Crystal	Symmetry	System	Method	Remark	Result
Ge3Si11	Imm2	B(Si) (site 4 of 11), x_B = 9.09%	SCAN	doubtful	cell spin magnetic moment 0.225 Bohr magnetons; largest local magnetic moment (spin contribution) 0.038 Bohr magnetons
AlCu(11-20) surface	R-3m	film thickness 8.3 Å	PET-OMat-S (machine-learned potential)	-	γ_surf 1.24 J/m2
CuO	P42/mmc	-	DFT-LDA	doubtful: the average over energy may be far from the value at the Fermi level itself, and can even change the other way	average DOS within approximately ±0.4 eV of the Fermi level 0.574 states/eV per atom
NiSnAs2(11-20) surface	R3m	film thickness 8.0 Å	DFT-LDA	-	average DOS within approximately ±0.2 eV of the Fermi level 0.552 states/eV per atom
PbSi7	R3m	-	r2SCAN+SOC	doubtful: it includes the strain energy of another functional's geometry	formation energy per atom 0.18 eV per atom
ordered Mg0.5Zn0.5SnO2	P4/mmm	-	DFT (PBEsol)	-	formation energy per atom -1.25 eV per atom
SiGeN2O	Cc	-	SevenNet-0+D3(BJ) (machine-learned potential)	-	formation energy per atom -1.20 eV per atom
Al2PAs	Pm	-	RPBE	-	hole effective mass m_h* harmonically averaged over directions 0.296 m_0
GaAl2As3(100) surface	Imm2	film thickness 6.0 Å	DFT (PBEsol)	-	CBM depth below vacuum 5.06 eV
Al2GaSe2S	-	2D sheet	DFT (PBE)	-	calculated E_gap 2.11 eV
IrRu3Se8	R-3	-	DFT (PBEsol)	doubtful	average DOS within approximately ±0.4 eV of the Fermi level 0.261 states/eV per atom
ordered Hf0.5Zr0.5O2(001) surface	P-421m	film thickness 12.9 Å	r2SCAN meta-GGA	-	nearest-neighbor distance averaged over all atoms 2.002 angstrom; slab thickness between the outermost nuclei 11.34 angstrom; shortest nearest-neighbor distance 1.950 angstrom
NiAg(11-20) surface	P-6m2	film thickness 9.6 Å	DFT (PBE)	-	work function φ 4.29 eV
TiNbCo4	F-43m	Mo(Nb), 1/4 substitution	revPBE	doubtful	cell spin magnetic moment 5.749 Bohr magnetons
Ga7AsSb6	Cm	-	r2SCAN+rVV10	doubtful	average DOS within approximately ±0.4 eV of the Fermi level 0.025 states/eV per atom
HfZrIn2	P21/m	-	DFT (PBEsol)	-	atomic volume 22.2 A^3/atom
MnP-type nickel monosilicide(001) surface	Pnma	film thickness 11.2 Å	SevenNet-l3i5 (machine-learned potential)	-	γ_surf 1.69 J/m2
RuIr	R-3m	-	SevenNet-l3i5 (machine-learned potential)	-	formation energy per atom 0.02 eV per atom
NaYF4	R-3m	(11-20) surface, 3.8 Å film	DFT-LDA	-	calculated E_gap 6.53 eV
Co2ZrSi2	I4/mmm	Hf(Zr), 1/5 substitution	DFT (PBEsol)	-	substitution energy E_sub 0.27 eV
Ga2C3N6	R-3c	-	PET-MAD-S 1.6 (machine-learned potential)	-	atomic volume 11.2 A^3/atom
Ge2PBr	-	I substituting for Br in a sheet, 1 in 8	DFT (PBE)	doubtful	CBM depth below vacuum 4.27 eV
ordered NaTa0.5Nb0.5O3	C2	-	DFT (PBE)	-	mass density 4.933 g/cm³; nearest-neighbor distance averaged over all atoms 2.050 angstrom; lattice constant a 5.204 angstrom; b lattice parameter 9.719 angstrom; c-axis length 5.649 angstrom; lattice angle β of the conventional cell 101.5 degrees
NiClI	R3m	2D sheet, thickness of 2 layers	PBE+D3(BJ)	-	net spin moment 0.65 μB/atom